DFT results

| Compound | Symmetry | Case | Theory | Mean atomic volume [Å³ per atom] |
|---|---|---|---|---|
| CoNiAl2 | Pm | -1.6% biaxial strain in the (001) plane | DFT-PBEsol | 11.7 |